First-principles data

TiBr4 + Al(CH3)3 → Ti(CH3)Br3 + Al(CH3)2Br ligand-exchange transition state in the gas phase, singlet path, step 2 of 2 / ωB97X-D3(BJ) / Ti-Br bond length (bond that breaks during the reaction): 2.77 angstrom / bond order (Mayer) of the Ti–Br bond broken on going from reactants to products: 0.45 / Al-C bond length (bond that breaks during the reaction): 2.48 angstrom / bond order (Mayer) of the Al–C bond broken on going from reactants to products: 0.23 / titanium–carbon distance for the bond that the reaction forms: 2.11 angstrom / Ti-C Mayer bond order (bond formed by the reaction): 1.04
homogeneous gas reaction TiBr4 + H → TiBr3 + HBr (abstraction by H) / ωB97X-D3(BJ) / Ti–Br interatomic distance for the bond that reacts in the first reactant: 2.30 angstrom / Mayer bond order of the first reactant's reacting titanium–bromine bond: 1.24 / Ti Hirshfeld charge (first reactant): 0.30 e
gaseous TiBr / PBE0-D3(BJ) / Ti-Br bond length (central atom to ligand): 2.403 angstrom / intrinsic atomic orbital charge on the central Ti: 0.54 e / Bader partial charge on the Ti centre: 0.70 e
an intermediate of the gas-phase ligand exchange TiBr4 + AlI3 → TiBr3I + AlBrI2, singlet, with both the old and the new bonds / ωB97X-D3(BJ) / Ti-Br bond length (bond that breaks during the reaction): 2.63 angstrom / bond order (Mayer) of the Ti–Br bond broken on going from reactants to products: 0.62 / Al-I bond length (bond that breaks during the reaction): 2.58 angstrom / bond order (Mayer) of the Al–I bond broken on going from reactants to products: 0.72 / titanium–iodine distance for the bond that the reaction forms: 2.73 angstrom / Ti-I Mayer bond order (bond formed by the reaction): 0.79
prereactive complex in the gas-phase abstraction reaction of TiBr4 with CH3 forming TiBr3 and CH3Br, doublet / ωB97X-D3(BJ) / Ti-Br bond length (bond that breaks during the reaction): 2.32 angstrom / bond order (Mayer) of the Ti–Br bond broken on going from reactants to products: 1.20 / carbon–bromine distance for the bond that the reaction forms: 3.28 angstrom / C-Br Mayer bond order (bond formed by the reaction): 0.00
an intermediate of the gas-phase protolysis TiBr4 + N2H4 → Ti(NH2NH)Br3 + HBr, singlet, whose only reacting bonds are the old H-N and the new Ti-N / ωB97X-D3(BJ) / Ti-Br bond length (bond that breaks during the reaction): 4.22 angstrom / bond order (Mayer) of the Ti–Br bond broken on going from reactants to products: 0.04 / H-N bond length (bond that breaks during the reaction): 1.08 angstrom / bond order (Mayer) of the H–N bond broken on going from reactants to products: 0.78 / titanium–nitrogen distance for the bond that the reaction forms: 2.05 angstrom / Ti-N Mayer bond order (bond formed by the reaction): 1.29